A nearest-neighbor V$_{O}$–La$_{Hf}$ pair in monoclinic HfO$_{2}$ (on the O site with 3 Hf neighbours at a mean 2.08 Å, net spin 0 μB at charge -1 and 1 μB at charge -2) was studied in DD-r2SCAN (remark: such values missed their lab check), where its optical ionization energy (vertical) for electron detrapping from charge -2 equals 1.45 eV.